{"compound": "diamond cubic silicon", "system": "Sc at a substitutional site (ScSi), charge state 0, total spin 1/2, point group approx. Cs", "method": "r²SCAN on HSE06 geometries", "remark": "sensitive to the k-mesh", "integrated spin density summed over all Sc sites [electrons]": 0.19, "integrated spin density summed over all Si sites [electrons]": 0.81}